First-principles data

SevenNet-0 (machine-learned potential) predicts that Sn$_4$C$_2$AsSe (space group #38) has a cell volume per atom of 19.6 Å³/atom.

GGA-PBEsol predicts that Ti$_5$Pd$_3$ (space group #123) has an average DOS within approximately ±0.2 eV of the Fermi level of 0.794 states/eV per atom, a G$_{VRH}$ of 60.45 GPa, a VRH-averaged elastic modulus E of 160.9 GPa, an elastic stiffness coefficient c$_{11}$ of 239.6 GPa, an elastic stiffness coefficient c$_{12}$ of 87.37 GPa and an elastic stiffness coefficient c$_{13}$ of 141.8 GPa.

GGA-PBEsol gives a (110)-oriented surface of RhNiCuZn (space group #216) (6.1 Å film) an average DOS within approximately ±0.2 eV of the Fermi level of 1.214 states/eV per atom, a spin polarisation in the vicinity of the Fermi level of -40.94 % and a largest local spin magnetic moment μ$_{spin}$ of 0.362 μ_B.

HSE06 gives the point defect Se$_{S}$ (site 3 of 3) in Ag$_2$SiS$_3$ (space group #14) (1 in 12) a substitutional energy of 0.21 eV.